Simulation summary

At the r2SCANh level, monoclinic C₆F₆ in #14 shows a theoretical band gap E_g of 4.4 eV. Experiment gives C6F6 (fluorographene) an optical gap of 3.8 eV (298 K, sheets dispersed in acetone, band-to-band emission peak, photoluminescence).
At the PET-OMat-S (machine-learned potential) level, triclinic Ag₅In₂ in #2 (remark: without LO-TO splitting) shows a highest-frequency Γ mode without LO–TO splitting of 132 cm⁻¹.